Computed values

Task: estimate the optB88-vdW result for Ca$_2$Ir$_4$ZnSn$_3$ (space group P$\bar{4}$m2, no. 115) (remark: doubtful: it includes the strain energy of another functional's geometry).
Answer: heat of formation -0.45 eV atom⁻¹

Task: estimate the PET-MAD-S 1.6 (machine-learned potential) result for Mg2GaSbN4 (space group Pmn21).
Answer: heat of formation -0.58 eV atom⁻¹

Q: What does TPSS give for WNi3 (space group Pmmn) (remark: doubtful: it includes the strain energy of another functional's geometry)?
A: The heat of formation is -0.11 eV atom⁻¹.

Task: estimate the GAM result for MgZrGa$_6$ (space group Cm, no. 8) (remark: doubtful: it includes the strain energy of another functional's geometry).
Answer: heat of formation -0.41 eV atom⁻¹

Task: estimate the r²SCAN+rVV10 result for Mg3Al2P4 (space group C2/c) (remark: doubtful: it includes the strain energy of another functional's geometry).
Answer: heat of formation -0.70 eV atom⁻¹

Q: What does PBEsol give for UAsTe (space group I4/mmm, no. 139)?
A: The heat of formation is -0.62 eV atom⁻¹.

Task: estimate the SCAN result for LiNbIrAl (space group P4$_2$22, no. 93) (remark: doubtful: it includes the strain energy of another functional's geometry).
Answer: heat of formation -0.42 eV atom⁻¹

Q: What does PBEsol give for LuKO2 (space group R-3m)?
A: The heat of formation is -2.57 eV atom⁻¹.

Q: What does PBEsol give for La$_6$Bi$_3$PS$_2$ (space group C2/m, no. 12)?
A: The heat of formation is -1.50 eV atom⁻¹.

Q: What does HSE06+D3(BJ) give for HfZrTaS$_6$ (space group Cm, no. 8)?
A: The heat of formation is -1.63 eV atom⁻¹.

Q: What does PET-OMat-S (machine-learned potential) give for NiMo$_8$ (space group I4/mmm, no. 139)?
A: The heat of formation is 0.10 eV atom⁻¹.

Q: What does GAM give for ZrSi$_3$ (space group Pm$\bar{3}$m, no. 221)?
A: The heat of formation is -0.69 eV atom⁻¹.

Q: What does PBEsol give for ordered Ta$_{0.25}$Nb$_{0.75}$N (space group C2/c, no. 15)?
A: The heat of formation is -1.35 eV atom⁻¹.

Q: What does r²SCAN+rVV10 give for ordered Zr$_{0.5}$Ti$_{0.5}$S$_{0.5}$Se$_{1.5}$ (space group Pm, no. 6)?
A: The heat of formation is -1.49 eV atom⁻¹.

Q: What does MS0 give for Ir$_3$RuTe$_8$ (space group R$\bar{3}$, no. 148) (remark: doubtful: it includes the strain energy of another functional's geometry)?
A: The heat of formation is -0.30 eV atom⁻¹.

Task: estimate the WC result for ZrScP$_4$ (space group P6/mmm, no. 191) (remark: doubtful: it includes the strain energy of another functional's geometry).
Answer: heat of formation -0.51 eV atom⁻¹

Task: estimate the mBEEF result for IrYF6 (space group R-3).
Answer: heat of formation -2.88 eV atom⁻¹

Q: What does MACE-MPA-0 (machine-learned potential) give for ordered Cs$_{0.5}$Rb$_{0.5}$LiCdTe$_2$ (space group C222, no. 21)?
A: The heat of formation is -0.91 eV atom⁻¹.

Task: estimate the MS1 result for TiAgCuAl (space group F$\bar{4}$3m, no. 216).
Answer: heat of formation -0.25 eV atom⁻¹

Task: estimate the r²SCAN+rVV10 result for Ge$_2$BiIn$_3$Te$_8$ (space group Pm, no. 6).
Answer: heat of formation -0.26 eV atom⁻¹

Task: estimate the PET-OMat-S (machine-learned potential) result for Nb$_4$ZrB$_6$ (space group Cmmm, no. 65).
Answer: heat of formation -0.82 eV atom⁻¹

Q: What does r²SCAN-L give for MoTi$_5$ZrN$_7$ (space group R3m, no. 160) (remark: doubtful: it includes the strain energy of another functional's geometry)?
A: The heat of formation is -1.62 eV atom⁻¹.

Task: estimate the PET-OMAD-S (machine-learned potential) result for Mg$_2$ZnBN$_3$ (space group P6$_3$/mmc, no. 194).
Answer: heat of formation -0.77 eV atom⁻¹

Q: What does r²SCAN give for Pt$_3$C (space group P6$_3$22, no. 182)?
A: The heat of formation is 0.37 eV atom⁻¹.

Task: estimate the RPA@r²SCAN result for Ti$_3$SnC (space group Pm$\bar{3}$m, no. 221).
Answer: heat of formation -0.63 eV atom⁻¹

Q: What does HSE06 give for In$_2$GaAs$_3$ (space group I4/mmm, no. 139)?
A: The heat of formation is -0.04 eV atom⁻¹.

Q: What does rev-vdW-DF2 give for TiAsS$_4$ (space group P2/m, no. 10)?
A: The heat of formation is -0.77 eV atom⁻¹.

Task: estimate the PBEsol result for PtSbSe (space group Pmn2$_1$, no. 31).
Answer: heat of formation -0.43 eV atom⁻¹

Task: estimate the PBEsol result for Ga$_2$SnGeO$_7$ (space group Cm, no. 8).
Answer: heat of formation -1.77 eV atom⁻¹

Task: estimate the LDA result for CaCo$_2$Pb$_2$ (space group I4/mmm, no. 139) (remark: doubtful: it includes the strain energy of another functional's geometry).
Answer: heat of formation 0.06 eV atom⁻¹

Q: What does PBEsol give for CsCl-type uranium monobismuthide?
A: The heat of formation is 0.25 eV atom⁻¹.
In the lab, UBi (Fm-3m) shows a formation enthalpy of -73.6 kJ/mol (298 K).

Task: estimate the HSE06 result for Pb3SrTa2S9 (space group P-3m1).
Answer: heat of formation -0.82 eV atom⁻¹